Calculated properties

| Compound | System | Theory | Remark | Result |
|---|---|---|---|---|
| SiMe3(OH) adsorbed on hydroxylated monoclinic HfO2(-111), with 2.3 terminal OH and 2.3 bridging OH per nm² | molecularly adsorbed at 0.76 per nm² | rev-vdW-DF2//r2SCAN+rVV10 | not checked against measurements | adsorption energy E_ads (negative = exothermic) -1.37 eV |
| α-cristobalite SiO2(101) with 4.9 single silanols per nm² | reaction O-SiH(NMe2)2* + NH2 → O-Si(NMe2)2* + NH3 (hydrogen abstraction by a radical; following O-H* + SiH(NMe2)3 → O-SiH(NMe2)2* + HNMe2; the grafted Si is bonded to one O of the surface), 1.63 nm² cell | transition-state theory on HSE06-D3(BJ)//r2SCAN+rVV10 | not checked against measurements; depends by tenths of an eV on whether the radical is hydrogen-bonded; depends on whether the radical takes a hydrogen bond | log10 of the rate constant (s⁻¹) for reaction from the adsorbed state at 400 °C 12.0 |